According to PBE0-D3(BJ)/SMD//B3LYP-D4 with no outer waters, the aqueous conversion of [Y(C2O4)(H2O)7]⁺ (tricapped trigonal prismatic, singlet, ligand bound by 2 carboxyl O) to [Y(C2O4)(H2O)6]⁺ (square antiprismatic, singlet, ligand bound by 2 carboxyl O) (balanced by liquid water; ligand, in any protonation state: oxalate) (remark: not checked against measurements) has a standard Gibbs free energy change at 25 °C of -22.8 kJ/mol.

According to PBE0-D3(BJ)/SMD//B3LYP-D4 with no outer waters, the aqueous conversion of [Ta(HPO4)(OH)4(H2O)]⁻ (octahedral, singlet, ligand bound by 1 phosphoryl O, protonated at phosphoryl O) to [Ta(HPO4)(OH)4]⁻ (octahedral, singlet, ligand bound by 2 phosphoryl O, protonated at phosphoryl O) (balanced by liquid water; ligand, in any protonation state: phosphate) (remark: not checked against measurements) has a standard Gibbs free energy change at 25 °C of 1.7 kJ/mol.

At the ωB97M-V/SMD//B3LYP-D4 with no outer waters level, the aqueous conversion of [Co(C6H4O2)(H2O)4] (octahedral, quartet, ligand bound by 2 phenolic O) to [Co(C6H4O2)(H2O)3] (trigonal bipyramidal, quartet, ligand bound by 2 phenolic O) (balanced by liquid water; ligand, in any protonation state: catecholate) (remark: not checked against measurements) shows a standard Gibbs free energy change at 25 °C of -0.8 kJ/mol.

At the ωB97M-V/SMD//B3LYP-D4 with no outer waters level, the aqueous conversion of [FeF2(OH)(H2O)3] (distorted octahedral, sextet) to [FeF2(OH)(H2O)] (tetrahedral, sextet) (mass-balanced with liquid-phase water) (remark: not checked against measurements) shows a standard Gibbs free energy change at 25 °C of 11.7 kJ/mol.

According to ωB97M-V/SMD//B3LYP-D4 with 12 explicit outer waters and a learned potential's vibrations, the aqueous conversion of [CdF3(H2O)3]⁻ (octahedral, singlet) to [CdF3(H2O)4]⁻ (capped trigonal prismatic, singlet) (mass-balanced with liquid-phase water) (remark: not checked against measurements; unsure by about 10 kJ/mol) has a standard Gibbs free energy change at 25 °C of 45.0 kJ/mol.

At the PBE0-D3(BJ)/SMD//B3LYP-D4 with no outer waters level, the aqueous conversion of [Ce(C2O4)2(H2O)4]⁻ (dodecahedral, doublet, ligand bound by 4 carboxyl O) to [Ce(C2O4)2(H2O)3]⁻ (capped octahedral, doublet, ligand bound by 4 carboxyl O) (balanced by liquid water; ligand, in any protonation state: oxalate) (remark: not checked against measurements) shows a standard Gibbs free energy change at 25 °C of -3.4 kJ/mol.

At the PBE0-D3(BJ)/SMD//B3LYP-D4 with no outer waters level, the aqueous conversion of [Cd(C2H2N3)(H2O)5]⁺ (octahedral, singlet, ligand bound by 1 ring N) to [Cd(C2H3N3)(OH)(H2O)3]⁺ (trigonal bipyramidal, singlet, ligand bound by 1 ring N, protonated at ring N) (balanced by liquid water; ligand, in any protonation state: 1,2,4-triazole) (remark: not checked against measurements) shows a standard Gibbs free energy change at 25 °C of 13.1 kJ/mol.

At the LC-ωPBE-D3(BJ)/SMD//B3LYP-D4 with no outer waters level, the aqueous conversion of [PbCl(OH)(H2O)2] (seesaw, singlet) to [PbCl(OH)] (bent, singlet) (balanced by liquid water) (remark: not checked against measurements) shows a standard Gibbs free energy change at 25 °C of -5.2 kJ/mol.

According to LC-ωPBE-D3(BJ)/SMD//B3LYP-D4 with no outer waters, the aqueous conversion of [Co(NH3)2(OH)(H2O)3]⁺ (octahedral, quartet) to [Co(NH3)2(OH)(H2O)2]⁺ (trigonal bipyramidal, quartet) (mass-balanced with liquid-phase water) (remark: not checked against measurements) has a standard Gibbs free energy change at 25 °C of -14.5 kJ/mol.

According to ωB97M-V/SMD//B3LYP-D4 with no outer waters, the aqueous conversion of [Cu(SO4)(H2O)3]⁻ (roughly tetrahedral, singlet, ligand bound by 1 sulfuryl O) to [Cu(SO4)(H2O)2]⁻ (T-shaped, singlet, ligand bound by 1 sulfuryl O) (balanced by liquid water; ligand, in any protonation state: sulfate) (remark: not checked against measurements) has a standard Gibbs free energy change at 25 °C of -4.2 kJ/mol.

At the ωB97M-V/SMD//B3LYP-D4 with 12 explicit outer waters and a learned potential's vibrations level, the aqueous conversion of [Cu(CH4N2S)(H2O)3]⁺ (tetrahedral, singlet, ligand bound by 1 S) to [Cu(CH4N2S)(H2O)2]⁺ (T-shaped, singlet, ligand bound by 1 S) (balanced by liquid water; ligand, in any protonation state: thiourea) (remark: not checked against measurements; unsure by about 10 kJ/mol) shows a standard Gibbs free energy change at 25 °C of 10.0 kJ/mol.

At the ωB97M-V/SMD//B3LYP-D4 with 12 explicit outer waters and a learned potential's vibrations level, the aqueous conversion of [Hf(OH)2(H2O)6]²⁺ (dodecahedral, singlet) to [Hf(OH)2(H2O)5]²⁺ (capped trigonal prismatic, singlet) (mass-balanced with liquid-phase water) (remark: not checked against measurements; unsure by about 10 kJ/mol) shows a standard Gibbs free energy change at 25 °C of 2.0 kJ/mol.

According to r2SCAN-D4/SMD//B3LYP-D4 with no outer waters, the aqueous conversion of [Ru(C6H4O2)(H2O)4]⁺ (octahedral, doublet, ligand bound by 2 phenolic O) to [Ru(C6H5O2)(OH)(H2O)3]⁺ (octahedral, doublet, ligand bound by 1 phenolic O and 1 phenolic OH, protonated at coordinated phenolic O) (balanced by liquid water; ligand, in any protonation state: catecholate) (remark: not checked against measurements) has a standard Gibbs free energy change at 25 °C of 23.5 kJ/mol.

According to ωB97M-V/SMD//B3LYP-D4 with no outer waters, the aqueous conversion of [Sc(C2H5NO2)(OH)(H2O)4]²⁺ (pentagonal bipyramidal, singlet, ligand bound by 2 carboxyl O, protonated at amine N) to [Sc(C2H5NO2)(OH)(H2O)5]²⁺ (capped octahedral, singlet, ligand bound by 1 carboxyl O, protonated at amine N) (balanced by liquid water; ligand, in any protonation state: glycinate) (remark: not checked against measurements) has a standard Gibbs free energy change at 25 °C of 10.5 kJ/mol.

According to PBE0-D3(BJ)/SMD//B3LYP-D4 with no outer waters, the aqueous conversion of [GeCl(OH)3] (tetrahedral, singlet) to [GeCl(OH)3(H2O)] (trigonal bipyramidal, singlet) (mass-balanced with liquid-phase water) (remark: not checked against measurements) has a standard Gibbs free energy change at 25 °C of 17.4 kJ/mol.

According to ωB97M-V/SMD//B3LYP-D4 with 12 explicit outer waters and a learned potential's vibrations, the aqueous conversion of [VO(C2HO4)(OH)(H2O)2]⁺ (octahedral, singlet, ligand bound by 2 carboxyl O, protonated at carboxyl O) to [VO2(C2H2O4)(H2O)3]⁺ (octahedral, singlet, ligand bound by 1 carboxyl O, protonated at carboxyl O ×2) (balanced by liquid water; ligand, in any protonation state: oxalate) (remark: not checked against measurements; unsure by about 10 kJ/mol; a species often fell apart among outer waters) has a standard Gibbs free energy change at 25 °C of 1.0 kJ/mol.

At the LC-ωPBE-D3(BJ)/SMD//B3LYP-D4 with no outer waters level, the aqueous conversion of [CeCl2(OH)(H2O)5] (dodecahedral, doublet) to [CeCl2(OH)(H2O)4] (pentagonal bipyramidal, doublet) (balanced by liquid water) (remark: not checked against measurements) shows a standard Gibbs free energy change at 25 °C of -2.3 kJ/mol.

At the ωB97M-V/SMD//B3LYP-D4 with no outer waters level, the aqueous conversion of [Ce(OH)3(H2O)3] (distorted octahedral, doublet) to [Ce(OH)3(H2O)2] (trigonal bipyramidal, doublet) (balanced by liquid water) (remark: not checked against measurements) shows a standard Gibbs free energy change at 25 °C of 1.1 kJ/mol.

At the ωB97M-V/SMD//B3LYP-D4 with 12 explicit outer waters and a learned potential's vibrations level, the aqueous conversion of [Sn(C2H6O7P2)(H2O)2] (seesaw, singlet, ligand bound by 2 phosphoryl O, protonated at alcohol O and phosphoryl O ×2) to [Sn(C2H6O7P2)(H2O)] (trigonal pyramidal, singlet, ligand bound by 2 phosphoryl O, protonated at alcohol O and phosphoryl O ×2) (balanced by liquid water; ligand, in any protonation state: 1-hydroxyethane-1,1-diphosphonate) (remark: not checked against measurements; unsure by about 10 kJ/mol) shows a standard Gibbs free energy change at 25 °C of 10.0 kJ/mol.

At the ωB97M-V/SMD//B3LYP-D4 with no outer waters level, the aqueous conversion of [Ru(C5H8NO2)(H2O)4]²⁺ (octahedral, doublet, ligand bound by 1 amine N and 1 carboxyl O) to [Ru(C5H9NO2)(OH)(H2O)4]²⁺ (octahedral, doublet, ligand bound by 1 carboxyl O, protonated at amine N) (balanced by liquid water; ligand, in any protonation state: L-prolinate) (remark: not checked against measurements) shows a standard Gibbs free energy change at 25 °C of 17.3 kJ/mol.

At the PBE0-D3(BJ)/SMD//B3LYP-D4 with no outer waters level, the aqueous conversion of [Zn(SO4)2(H2O)4]²⁻ (octahedral, singlet, ligand bound by 2 sulfuryl O) to [Zn(SO4)2(H2O)3]²⁻ (square pyramidal, singlet, ligand bound by 2 sulfuryl O) (balanced by liquid water; ligand, in any protonation state: sulfate) (remark: not checked against measurements) shows a standard Gibbs free energy change at 25 °C of 0.7 kJ/mol.

At the PBE0-D3(BJ)/SMD//B3LYP-D4 with no outer waters level, the aqueous conversion of [Cu(NH3)3(H2O)2]²⁺ (square pyramidal, doublet) to [Cu(NH3)3(H2O)3]²⁺ (octahedral, doublet) (mass-balanced with liquid-phase water) (remark: not checked against measurements) shows a standard Gibbs free energy change at 25 °C of 4.3 kJ/mol.

According to LC-ωPBE-D3(BJ)/SMD//B3LYP-D4 with no outer waters, the aqueous conversion of [Co(C2H7NO)(H2O)4]³⁺ (octahedral, singlet, ligand bound by 1 alcohol OH and 1 amine N, protonated at coordinated alcohol O) to [Co(C2H7NO)(H2O)5]³⁺ (octahedral, quintet, ligand bound by 1 alcohol O, protonated at amine N) (balanced by liquid water; ligand, in any protonation state: ethanolamine) (remark: not checked against measurements) has a standard Gibbs free energy change at 25 °C of 20.6 kJ/mol.

At the ωB97M-V/SMD//B3LYP-D4 with no outer waters level, the aqueous conversion of [Zr(C2H2O3)(OH)2(H2O)3] (distorted pentagonal bipyramidal, singlet, ligand bound by 1 alcohol O and 1 carboxyl O) to [Zr(C2H2O3)(OH)2(H2O)2] (octahedral, singlet, ligand bound by 1 alcohol O and 1 carboxyl O) (balanced by liquid water; ligand, in any protonation state: glycolate) (remark: not checked against measurements) shows a standard Gibbs free energy change at 25 °C of -9.6 kJ/mol.

At the LC-ωPBE-D3(BJ)/SMD//B3LYP-D4 with no outer waters level, the aqueous conversion of [Zn(C6H6O7)(H2O)3] (octahedral, singlet, ligand bound by 1 alcohol OH and 2 carboxyl O, protonated at carboxyl O and coordinated alcohol O) to [Zn(C6H6O7)(H2O)4] (octahedral, singlet, ligand bound by 1 alcohol OH and 1 carboxyl O, protonated at carboxyl O and coordinated alcohol O) (balanced by liquid water; ligand, in any protonation state: citrate) (remark: not checked against measurements) shows a standard Gibbs free energy change at 25 °C of 12.9 kJ/mol.

According to LC-ωPBE-D3(BJ)/SMD//B3LYP-D4 with no outer waters, the aqueous conversion of [La(C5H7O2)(H2O)7]²⁺ (tricapped trigonal prismatic, singlet, ligand bound by 2 carbonyl O) to [La(C5H7O2)(H2O)5]²⁺ (capped octahedral, singlet, ligand bound by 2 carbonyl O) (balanced by liquid water; ligand, in any protonation state: acetylacetonate) (remark: not checked against measurements) has a standard Gibbs free energy change at 25 °C of -0.8 kJ/mol.

At the PBE0-D3(BJ)/SMD//B3LYP-D4 with no outer waters level, the aqueous conversion of [Ge(C3H3O4)(OH)3] (tetrahedral, singlet, ligand bound by 1 carboxyl O, protonated at carboxyl O) to [Ge(C3H2O4)(OH)2(H2O)2] (octahedral, singlet, ligand bound by 2 carboxyl O) (balanced by liquid water; ligand, in any protonation state: malonate) (remark: not checked against measurements) shows a standard Gibbs free energy change at 25 °C of 27.6 kJ/mol.

According to r2SCAN-D4/SMD//B3LYP-D4 with no outer waters, the aqueous conversion of [CoCl(OH)(H2O)3] (trigonal bipyramidal, quartet) to [CoCl(OH)(H2O)2] (tetrahedral, quartet) (mass-balanced with liquid-phase water) (remark: not checked against measurements) has a standard Gibbs free energy change at 25 °C of 0.8 kJ/mol.

At the PBE0-D3(BJ)/SMD//B3LYP-D4 with no outer waters level, the aqueous conversion of [RuO2F2(OH)]⁻ (trigonal bipyramidal, triplet) to [RuO2F2(OH)]⁻ (trigonal bipyramidal, singlet) (remark: not checked against measurements) shows a standard Gibbs free energy change at 25 °C of 13.2 kJ/mol.

According to PBE0-D3(BJ)/SMD//B3LYP-D4 with no outer waters, the aqueous conversion of [In(NH3)4(H2O)2]³⁺ (octahedral, singlet) to [In(NH3)4(H2O)]³⁺ (trigonal bipyramidal, singlet) (mass-balanced with liquid-phase water) (remark: not checked against measurements) has a standard Gibbs free energy change at 25 °C of 18.5 kJ/mol.

According to ωB97M-V/SMD//B3LYP-D4 with no outer waters, the aqueous conversion of [ZrF3(OH)(H2O)4] (dodecahedral, singlet) to [ZrF3(OH)(H2O)3] (capped octahedral, singlet) (balanced by liquid water) (remark: not checked against measurements) has a standard Gibbs free energy change at 25 °C of 3.7 kJ/mol.

At the LC-ωPBE-D3(BJ)/SMD//B3LYP-D4 with no outer waters level, the aqueous conversion of [As(C6H4O2)(OH)4]⁻ (octahedral, singlet, ligand bound by 2 phenolic O) to [AsO2(C6H4O2)]⁻ (tetrahedral, singlet, ligand bound by 2 phenolic O) (balanced by liquid water; ligand, in any protonation state: catecholate) (remark: not checked against measurements) shows a standard Gibbs free energy change at 25 °C of 9.5 kJ/mol.